DFT results

- LaErO$_3$ (11$\bar{2}$0) [P3m1], film 3.8 angstroms in thickness: PBE net magnetic moment 0.60 μB per atom